1. monoclinic CsTlIn2I4 (No. 10), neutral missing Cs atom, 32-atom cell, from the pure elements: DFT (r2SCAN) formation energy 3.20 eV
2. (010) monoclinic TiAlNb2C4 surface (No. 12), 4.6 Å film: DFT (r2SCAN) density of states within about 0.2 eV of the Fermi level 0.450 states/eV per atom
3. (100) tetragonal CaPt2AlSi surface (No. 129), 4.1 Å film: HSE12 (remark: doubtful: it includes the strain energy of another functional's geometry) surface energy 1.17 J/m²
4. (101) tetragonal MoCo3Al2 surface (No. 123), 10.5 Å film: DFT (PBEsol) work function 4.24 eV
5. orthorhombic CrPtPdNi (No. 22), neutral Ni-on-Pt antisite defect, 32-atom cell, from the pure elements: rMS-RPBEl (remark: doubtful: it includes the strain energy of another functional's geometry) formation energy 0.72 eV
6. PbAt2 (C2/m), I substituting for At, 1 in 24: r2SCAN+rVV10 lattice constant a 7.972 Å, lattice constant b 4.606 Å, lattice constant c 7.771 Å, mean distance from the doped site to its 3 nearest neighbours 3.252 Å, change in volume per atom -0.177 %
7. hexagonal Li2ZnSi (No. 194): DFT (r2SCAN) density of states within about 0.2 eV of the Fermi level 0.082 states/eV per atom
8. YZnGa5 (P4/mmm), In substituting for Ga (11-fold site), 1 in 20: DFT (r2SCAN) density of states within about 0.4 eV of the Fermi level 0.325 states/eV per atom